Calculated properties

an O vacancy near the interface of Al2O3 on As-terminated In0.5Ga0.5As(001), 5.2 Å into the amorphous Al2O3 from interface 1, the upper As-terminated (001) face of In0.5Ga0.5As against Al2O3, total charge 0, reaction: the O vacancy + H2 → 2 H on its cations | HSE06 hybrid DFT (remark: one path at one site in one model; not checked against measurements) | Ea (forward) 0.39 eV | reverse reaction barrier 1.83 eV | reaction energy -1.44 eV
amorphous In-Ga-Zn-O (In:Ga:Zn = 5:1:6), Zn atom (bonded to 4 O; 3.01 Å from the defect) at an O vacancy holding one H (charge -1; as H on metal; the missing O was bonded to 1 In and 2 Zn; nearest metals Zn at 1.9 Å, Zn at 2.0 Å, In at 2.4 Å, In at 2.7 Å and Zn at 2.8 Å) | LAK on r2SCAN geometries (remark: such values missed their lab check; a learned potential made the glass; metals trap two of the electrons, and in HSE06 such forms are almost never as stable as charge +1) | ⁶⁷Zn quadrupole coupling constant (C_Q) 28.2 MHz
4H-SiC (P6_3mc), P_C–Sc_Si center, 4H polytype, charge +1, spin 1/2, on the quasi-cubic site of C and the quasi-cubic site of Si, about Cs symmetry, nucleus: Si with 4 C at 1.84 to 1.94 Å, 1.91 Å from the atom with the most spin | r2SCAN on HSE06 geometries (remark: the isotropic part lacks core polarization) | isotropic hyperfine interaction with the ²⁹Si nucleus 19.5 MHz | axial spin-dipolar term b of the ²⁹Si A-tensor (A∥ = a_iso + 2b) 0.54 MHz
theta-Al2O3, F_O–Mg_Al center, charge +1, spin 1/2, on the O site with 3 Al at a mean 1.83 Å and the Al site with 6 O at a mean 1.93 Å, about C1 symmetry, nucleus: O with 3 Al at 1.77 to 1.87 Å, 2.63 Å from the atom with the most spin | HSE06 hybrid DFT (remark: HSE06, which gave the structure, may spread the hole too far) | principal component of A(¹⁷O) with the smallest absolute value -0.06 MHz | ¹⁷O A-tensor eigenvalue of intermediate magnitude 0.11 MHz | ¹⁷O HFC principal value Aii (greatest in magnitude) -31.3 MHz | A_iso^core(¹⁷O) 8.38 MHz
TaI5 adsorbed on Al-terminated Al3Ta(110) precovered with 5.7 I per nm², cell cross-section 1.4 nm^2 | optB88-vdW//rev-vdW-DF2 (remark: the same calculation in rev-vdW-DF2 missed its lab check on clean surfaces; an adsorbed state may be short-lived; it binds differently on the clean surface) | adsorption energy relative to that on the clean surface (positive = destabilized) 1.77 eV
Br-doped InGaZnO4 (R3m, 1.56% of O sites, 7.7×10²⁰ cm⁻³), separate Ga and Zn layers, neutral dopants (periodic supercell), site neighbored by 1 Ga and 3 Zn, pristine r2SCAN lattice, spin-orbit coupling excluded | LAK on r2SCAN geometries (remark: not checked against measurements) | Fermi level position above the CBM (pristine host, same electron density, compensating jellium) 0.973 eV
h-BN, C_B, at the measured lattice, charge -1, atom: N with 2 B at 1.43 Å and 1 C at 1.49 Å, 1.5 Å from the defect | PBEsol ΔSCF on r2SCAN geometries (remark: such values missed their lab check) | EB(N 1s) − EB(N 1s, perfect crystal) -0.95 eV
HfZrO4 (hafnium zirconium oxide) (Pc), Ag_Hf, polar orthorhombic phase, Hf and Zr in alternate (001) planes, charge -2, spin 1/2, about C1 symmetry, nucleus: O with 1 Hf at 2.12 Å, 2 Zr at 2.14 to 2.21 Å and 1 Ag at 2.28 Å, 2.28 Å from the atom with the most spin | HSE06 hybrid DFT | p-orbital spin population in the atom's PAW sphere 0.080 electrons
α-SnO (P4/nmm), In on Sn's site next to a vacancy of O, charge +1 | r2SCAN meta-GGA | mean Bader charge per atom for 4 Sn atoms lying 3.8 Å from the defect center 1.31 e | mean Bader charge per atom for 2 O atoms lying 4.1 Å from the defect center -1.31 e | mean Bader charge per atom for 2 Sn atoms lying 4.6 Å from the defect center 1.32 e | mean Bader charge per atom for 2 Sn atoms lying 4.8 Å from the defect center 1.31 e | atoms-in-molecules (AIM) charge of one oxygen atom 4.8 Å from the defect's center -1.31 e
the gas-phase dissociative ionization e⁻ + TaFCl4 → TaCl4⁺ + F + 2 e⁻ | CCSD(T)//ωB97X-D3(BJ) (remark: not checked against measurements) | thermochemical threshold at 0 K 12.49 eV
β-Ga2O3 (C2/m), Be on Ga's site next to Si on Ga's site, charge 0, at a 4-fold site of Ga, C1 symmetry, local vibrational mode: the 2nd highest of 4 | r2SCAN meta-GGA (remark: its lab check passed, but had no case like this) | harmonic wavenumber ν̃ 875 cm-1 | wavenumber ν̃ in the harmonic approximation (Si-30 replacing Si-28 on the defect's Si site) 865 cm-1 | harmonic frequency ω with an O atom 1.65 Å away from the defect's Si labeled as ¹⁸O instead of ¹⁶O 860 cm-1
amorphous In-Zn oxide (In:Zn = 1:2), Zn atom (bonded to 4 O; 2.93 Å from the defect) at interstitial H (charge -1; as a hydroxyl; nearest metals Zn at 2.5 Å, In at 2.8 Å, Zn at 2.9 Å, Zn at 3.1 Å and In at 3.1 Å) | r2SCAN meta-GGA (remark: not checked against measurements; a learned potential made the glass; it may ionize in a larger cell; metals trap two of the electrons, and in HSE06 such forms are almost never as stable as charge +1; without the cell's charged background, about 0.2 eV higher per unit of positive charge; with the core hole its sign may differ) | ΔEB(Zn 1s, initial state) with respect to the pristine-film Zn average 0.17 eV | defect-induced initial-state shift in the Zn 1s binding energy of the same atom 0.13 eV
rutile TiO2 (P42/mnm), Co on Ti's site, charge 0, spin 1/2, about C1 symmetry, nucleus: Co with 6 O at 1.85 to 1.91 Å, part of the defect and with the most spin | r2SCAN on HSE06 geometries (remark: transition-metal guests' couplings missed their lab check; a lower, rearranged state exists; the orbital term is left out, and may be large; in a test radical the isotropic part was over 25% off the all-electron value) | ⁵⁹Co Fermi contact coupling constant -103 MHz | ⁵⁹Co dipolar hyperfine term A_dip (A∥ = A_iso + 2A_dip) -87.0 MHz
F/AlN(0001) at θ = 0.75 F per surface Al, Cl atom (bonded to Si, and to Al of the surface; Cl-Si 2.34 Å, Cl-surface Al 2.33 Å; one of 2 alike) of intact adsorbed SiCl4, θ = 1.00 nm⁻² | PBEsol ΔSCF on r2SCAN+rVV10 geometries (remark: its lab check passed, but had no case like this; the slab has an unscreened polarization field; the slab's own field lowers the top's lines by roughly 0.55 eV against the substrate's; at best metastable, as a reacted form is lower; a bond of the surface opens) | EB(Cl 2p3/2) (adsorbate-free surface E_vac = 0, calibrated to one experimental line) 206.01 eV
clean Ta(110) surface, C atom (in C8H13Pt; bonded to 3 C) of reacted Pt(MeCp)Me3 (split into C8H13Pt (on Ta) and CH3 (on Ta)), θ = 0.81 nm⁻² | r2SCAN ΔSCF on r2SCAN+rVV10 geometries (remark: its lab check passed, but had no case like this; other products may be lower) | C 1s BE (vs. EF, one-point calibration to experiment) 284.15 eV
4H-SiC (P63mc) with S on 6.25% of the C sites (3.0×10²¹ cm⁻³), periodic array of neutral dopants, site beside 4 Si (hexagonal), at the undoped r2SCAN lattice, site symmetry 3m, no spin-orbit coupling | HSE06 on r2SCAN geometries (remark: not checked against measurements; the structure may be peculiar to so small a cell; another form is close in energy, and other methods may prefer it) | computed HOMO–LUMO gap of the doped supercell over the sampled k-points 0.897 eV
Al3Sc (Pm-3m), L12 structure, in hydrostatic tension | r2SCAN meta-GGA (remark: past the first instability in r2SCAN) | d(Al–Al) of the most stretched bond at a mean linear strain of 12% 3.233 Å | d(Al–Al) of the most stretched bond at a mean linear strain of 14% 3.291 Å | d(Al–Al) of the most stretched bond at a mean linear strain of 16% 3.349 Å | d(Al–Al) of the most stretched bond at a mean linear strain of 18% 3.407 Å | d(Al–Al) of the most stretched bond at a mean linear strain of 20% 3.464 Å
three-step thermal ALD of CoSi2 with Co2(CO)8, SiCl4 and H2 pulses, in that order, on CoSi2(110) with mixed Co–Si termination, doses: 10 Pa for 2 s then 100 Pa for 10 s then 100 Pa for 10 s, with 5 s purges | a mean-field microkinetic model on r2SCAN+rVV10//rev-vdW-DF2 (worse than guessing on published processes) (remark: this model missed its lab check; growth from the precursor alone may be false; the model has no sink for the precursor's carbon, so any that stays limits growth; unlimited, CVD-like growth from an endless supply of gas, off the film's composition) | net number of Co atoms deposited per unit area per cycle at 200 °C 0.82 atoms/nm² | net number of Si atoms deposited per unit area per cycle at 200 °C 0.00 atoms/nm²
amorphous In-Ga-Zn-O (In:Ga:Zn = 1:3:6), Ga atom (with a share of the trapped electrons; neighbours O at 1.88, 1.90 and 1.90 Å; nearest metal Ga at 2.39 Å; 1.27 Å from the defect) at an O vacancy with one H 3.7 Å away (charge -1; as H on metal; the missing O was bonded to 1 Ga and 3 Zn; the metals nearest to the vacant site are Ga at 1.3 Å, Ga at 1.7 Å, Zn at 2.3 Å, Zn at 3.3 Å and Zn at 3.4 Å) | r2SCAN ΔSCF (remark: not checked against measurements; a learned potential made the glass; metals trap two of the electrons, and in HSE06 such forms are almost never as stable as charge +1; without the cell's charged background, about 0.2 eV higher per unit of positive charge) | Ga 2p core-level binding energy shift relative to the Ga average in the defect-free film -0.44 eV
hydroxylated wurtzite ZnO(0001) with a bridging OH density of 5.6 × 10¹⁴ cm⁻², surface Zn atom (bonded to 5 O; 1.2 Å below the adsorbate-free surface's top heavy atom; one of 2 alike) beside intact adsorbed iPrOH, θ = 0.92 nm⁻² | r2SCAN ΔSCF on r2SCAN+rVV10 geometries (remark: the slab has an unscreened polarization field; at best metastable, as a reacted form is lower; a bond of the surface opens) | screening component of the substrate-referenced zinc 2p3/2 binding-energy shift 0.33 eV
interstitial O near SiO2-covered polar faces of Al0.25Ga0.75N, 5.1 Å into the Al0.25Ga0.75N from interface 2, the N face, (000-1), of Al0.25Ga0.75N against SiO2, bonded to 2 Al + 2 Ga at charge +2, bonded to 3 Al at charge -2, Fermi level at the VBM of Al0.25Ga0.75N, against O2 molecules | HISS (remark: one site in one model; not converged with the cell's size; not checked against measurements) | defect formation energy in charge state -2 6.91 eV
gaseous WH2(CH3C(O)O)Cp | ωB97X-D3(BJ) | total dipole moment 1.95 D
cubic Cu (Fm-3m), atomic B_ads on the (111) face, hcp-hollow B, 3-fold coordinated by terrace Cu in the middle of a terrace 12.4 Å across, non-reconstructed (557) slab with close-packed A-type edges (square microfacets), 7.6 Å of step per B atom | RPBE on rescaled PBEsol geometries (remark: not checked against measurements) | relative energy ΔE with respect to the most favorable terrace site 0.02 eV
InP (indium phosphide), N_P–Vac_In center, charge -2, spin 1/2, about Cs symmetry, nucleus: P with 3 In at 2.55 to 2.56 Å, with the most spin | DD-PBE0 on HSE06 geometries (remark: the isotropic part lacks core polarization) | isotropic ³¹P hyperfine coupling constant 230 MHz | anisotropic part of the ³¹P hyperfine tensor, (A∥ − a_iso)/2 223 MHz